First-principles data

Q: What does GGA-PBEsol give for a sheet of Ti2VSnS4Se4?
A: The largest spin moment on one atom is 1.000 μB.

Task: estimate the LAK result for a neutral P-on-Al antisite defect (PAl) (next to 1 As and 3 Sb) in Al6As2PSb3 (space group P31m) (periodic cell with 36 atoms).
Answer: largest spin moment on one atom 0.000 μB

Task: estimate the PBE+D2 result for inverse Heusler Mn2CoAl(110) surface (d_slab = 8.0 Å) (remark: doubtful).
Answer: largest spin moment on one atom 2.893 μB

Q: What does GGA-PBE give for CsFeS2 (space group Imm2)?
A: The largest spin moment on one atom is 2.688 μB.

Q: What does DFT-LDA give for MnMoO4 (space group P2/c) (remark: not the ground state)?
A: The largest spin moment on one atom is 2.060 μB.

Q: What does GGA-PBE give for MoCoSi(110) surface (space group F-43m) (d_slab = 9.8 Å)?
A: The largest spin moment on one atom is 0.041 μB.

Q: What does rVV10 give for a sheet of CdCl2-type cobalt chloride (4-layer slab)?
A: The largest spin moment on one atom is 2.507 μB.

Q: What does PBE+U give for HCrO2 (space group Pm)?
A: The largest spin moment on one atom is 2.877 μB.